PBEsol gives the (10-11) surface of La6Al7 (space group R-3m, rhombohedral) (d_slab = 5.0 Å) a density of states within about 0.2 eV of the Fermi level of 0.887 states/eV per atom.
HSE06 gives the (110) surface of Ga3As2Sb (space group Cmc2_1, orthorhombic) (d_slab = 4.0 Å) a calculated smallest direct gap of 2.473 eV.
PET-OMat-S (machine-learned potential) predicts that a neutral Cu-on-Co antisite in TaCo4Cu (space group F-43m) (24-atom cell, from the pure elements) has a formation energy of 0.35 eV.
r²SCAN+SOC predicts that the (110) surface of Hf5Pd3 (space group P4/mmm, tetragonal) (d_slab = 9.1 Å) has a work function of 3.89 eV.
r2SCAN predicts that Al substituting for Zn in CaScZn4 (space group F-43m) (1 in 16) has a substitution energy of -0.20 eV.
r2SCAN predicts that a neutral Al-on-Co antisite in MoCo2Al (space group Fm-3m) (32-atom cell, from the pure elements) (remark: doubtful: it includes the strain energy of another functional's geometry) has a formation energy of 0.90 eV.
PBEsol gives C incorporated on the N sublattice (site 3 of 4) in Y3Sc4N7 (space group Immm, orthorhombic) (1 out of 14) (remark: doubtful: the moment doesn't fit the electron count, so bands are partly filled on this k-mesh) a net spin moment of the cell of 0.662 μB and a largest spin moment on one atom of 0.288 μB.
HSEsol gives a 2D form of Sb6S3Se2Te4 (space group Cm, monoclinic) (N = 2 layers) a calculated smallest direct gap of 0.800 eV.
r2SCAN predicts that Ti incorporated on the Mn sublattice in Li2MnBr5 (space group Cm, monoclinic) (1 out of 4) (remark: doubtful: the moment doesn't fit the electron count, so bands are partly filled on this k-mesh) has a net spin moment of the cell of 4.333 μB and a largest spin moment on one atom of 4.135 μB.
TASK gives NaO3Cl (space group P213) a calculated widest gap near the Fermi level of 6.953 eV and a calculated gap between filled and empty levels of 6.953 eV.
r²SCAN+D3(BJ) gives a 2D form of rhombohedral As2Te3 (1L nanosheet) a cleavage energy of 0.38 J/m2.
HSE06 predicts that LuAg4 (space group I4/m, tetragonal) has a density of states within about 0.2 eV of the Fermi level of 0.271 states/eV per atom.
LDA gives Mn incorporated on the Ti sublattice in TiB2 (space group P-3m1, trigonal) (1 out of 18) (remark: doubtful: it includes the strain energy of another functional's geometry) a substitution energy of 3.29 eV.
PET-MAD-S 1.6 (machine-learned potential) gives Ir incorporated on the Ta sublattice in WC-type TaN (1 out of 18) a substitution energy of 4.43 eV.
PBEsol predicts that Y3PdAg2 (space group P4/mmm, tetragonal) has a density of states within about 0.4 eV of the Fermi level of 0.768 states/eV per atom.
PBEsol gives a neutral Ni vacancy (site 4 of 4) in TiMoNi4Si9 (space group Cm) (45-atom cell, from the pure elements) a formation energy of 2.31 eV.
HSE03 predicts that Sc3Zn4Al2 (space group C2/m, monoclinic) has a density of states within about 0.2 eV of the Fermi level of 0.552 states/eV per atom.
HSE06 predicts that neutral interstitial Cl in RbCdInCl6 (space group P312, trigonal) (27 atoms per supercell) has a largest shift of a host atom of 0.435 Å.
vdW-DF3-opt1 predicts that the (111) surface of L12 TaRh3 (d_slab = 13.3 Å) has a density of states within about 0.2 eV of the Fermi level of 0.808 states/eV per atom.
r2SCAN gives La6Ir2CoAu (space group R3, rhombohedral) a lattice constant a of 7.238 Å and a lattice constant c of 20.08 Å.
r²SCAN+D3(BJ) gives a neutral Se-on-Sn antisite (site 1 of 4) in ZrSn4S7Se3 (space group P3m1) (45-atom cell) a mean outward shift of the defect site's first shell of neighbours of -0.020 Å and a largest shift of a host atom of 0.024 Å.
HSE06 gives N substituting for P in TaP (space group I41md) (1 in 18) (remark: doubtful: it includes the strain energy of another functional's geometry) a substitution energy of 1.63 eV.
PBEsol+DMFT predicts that the (110) surface of Zr2Ti2CrN5 (space group I4mm) (8.7 Å film) (remark: not the ground state) has a calculated band gap of 0.00 eV.
r²SCAN+rVV10 gives a neutral Si monovacancy (site 1 of 3) in La2RhNi3Si4 (space group P-4m2, tetragonal) (30 atoms per supercell) a density of states within about 0.4 eV of the Fermi level of 0.587 states/eV per atom.